DFT results

DFT-PBEsol run on MgZnSn2O6 (R3), at 4 GPa finished: direction-averaged hole mass mh (harmonic mean) = 1.954 m₀
optB86b-vdW run on ordered Ga₀.₅Al₀.₅N (P3m1) finished: direction-averaged hole mass mh (harmonic mean) = 0.655 m₀
DFT-PBEsol run on KNbO3 (Pm-3m), -2.4% uniaxial strain along [111], other dimensions held (remark: doubtful) finished: direction-averaged hole mass mh (harmonic mean) = 1.444 m₀
DFT-PBEsol run on α-LiFeO2-type InLiO₂, +1.5% biaxial strain in the (001) plane (remark: doubtful) finished: direction-averaged hole mass mh (harmonic mean) = 1.316 m₀
DFT-PBE run on GeO₂ (C222₁), -2% biaxial strain in the (001) plane (remark: doubtful) finished: direction-averaged hole mass mh (harmonic mean) = 3.970 m₀
AM05 run on NaAsSeTe (P3m1) finished: direction-averaged hole mass mh (harmonic mean) = 0.210 m₀
DFT (r2SCAN) run on HfBaO₂S (P4/mmm), on the lattice of PbHfO2S (remark: doubtful) finished: direction-averaged hole mass mh (harmonic mean) = 1.552 m₀
DFT-PBEsol run on Ba2TiSnO6 (P4/mmm), +3% uniaxial strain along [100] finished: direction-averaged hole mass mh (harmonic mean) = 1.082 m₀, E_strain = 9.282 meV per atom, σ_uniaxial (tensile > 0) = 7.480 GPa
DFT-PBEsol run on LaSb₅O₁₂ (R3̄m), +1.5% biaxial strain in the (0001) plane, other dimensions held (remark: doubtful) finished: direction-averaged hole mass mh (harmonic mean) = 2.048 m₀
PBEsol+D3(BJ)+SOC run on ZnSiN₂ (P3m1) finished: direction-averaged hole mass mh (harmonic mean) = 0.636 m₀
DFT (LDA) run on SrF2 (Pnma) finished: direction-averaged hole mass mh (harmonic mean) = 2.086 m₀
BLYP run on Sc3AlO6 (R3) (remark: doubtful) finished: direction-averaged hole mass mh (harmonic mean) = 1.374 m₀
DFT (r2SCAN) run on Ga2YBN4 (Pm) (remark: doubtful) finished: direction-averaged hole mass mh (harmonic mean) = 2.506 m₀
rev-vdW-DF2 run on AlScO₃ (R3m), -1% uniaxial strain along [11-20] finished: direction-averaged hole mass mh (harmonic mean) = 0.882 m₀, E_strain = 0.740 meV per atom, σ_uniaxial (tensile > 0) = -2.242 GPa
AM05 run on SnHfZn₂O₆ (R3), +4.5% shear strain between [0001] and [11-20] finished: direction-averaged hole mass mh (harmonic mean) = 1.991 m₀
DFT-PBE run on KNaZn2F6 (Fm-3m), +3% uniaxial strain along [001] (remark: doubtful) finished: direction-averaged hole mass mh (harmonic mean) = 1.126 m₀